| formula | system | method | remark | ground-state partial charge on O from Bader analysis [e] | Bader charge on O in the core-hole state, including the charge of the hole [e] |
|---|---|---|---|---|---|
| pristine (110) facet of rutile-type TiO2 | surface O atom (bonded to H and 2 Ti; donating an H bond to S; level with the adsorbate-free surface's top heavy atom) beside the adsorbed product of the step H2S → SH* + H* (H2S dissociates at a bond to H), surface coverage 0.87 nm⁻² | r2SCAN on r2SCAN+rVV10 geometries | the product may have lower forms | -1.26 | -0.80 |